DFT (r2SCAN) predicts that TiW2Mo4Al in R3m (+2% uniaxial strain along [0001]) has a V/N of 15.7 Å3/atom.
hybrid DFT (HSE06) gives monoclinic CrRbI3 in C2/m (alternating spin-up and spin-down (001) planes) a net spin moment of 0.00 μB/atom.